Computed values

| formula | symmetry | functional | remark | isotropic aggregate VS [km s⁻¹] | elastic-constant Debye temperature TD [K] |
|---|---|---|---|---|---|
| HfZrZn2 | P4/mmm | HSE06 | - | 2.537 | 319.8 |
| rhombohedral Mg2SnGeO6 | R3 | optPBE-vdW | - | 4.053 | 606.1 |
| triclinic Ta4As5P3 | P1 | PBEsol | - | 3.366 | 432.1 |
| rhombohedral intermetallic SrAu2Ga | R-3m | HISS | - | 1.624 | 187.3 |
| trigonal InNiVBr6 (indium nickel vanadium bromide) | P312 | PBEsol | not the ground state | 1.530 | 167.7 |
| monoclinic Li2AcAlTe3S | Cm | PBEsol | - | 1.868 | 208.4 |
| orthorhombic IrPSe | Pmn21 | PBEsol | - | 3.189 | 412.1 |
| tetragonal B4P2AsSb | P-4m2 | PBEsol | - | 5.207 | 716.1 |
| tetragonal Ga5P4Sb | I-4 | PBEsol | - | 3.225 | 382.8 |
| monoclinic Cs4Cd2Se3S | Cm | PBEsol | - | 1.178 | 119.0 |
| monoclinic Cu3ScAl2O6 (copper scandium aluminum oxide) | C2/m | PET-OMAD-S (machine-learned potential) | - | 3.834 | 578.3 |
| monoclinic Cu2AlGaCl8 (copper aluminum gallium chloride) | C2 | PBEsol | - | 1.505 | 168.9 |
| orthorhombic PdPt5Ge3 (palladium platinum germanide) | Amm2 | PBEsol | - | 1.612 | 219.7 |
| rhombohedral Cs3Ga3Sb2AsH3 | R3 | PBEsol | - | 1.926 | 214.3 |
| Sc2VPO8 | I-4m2 | PET-MAD-S 1.6 (machine-learned potential) | - | 4.240 | 632.0 |
| cubic Ni3RhSi8 (nickel rhodium silicide) | Pm-3m | PET-OMAD-S (machine-learned potential) | - | 3.285 | 461.3 |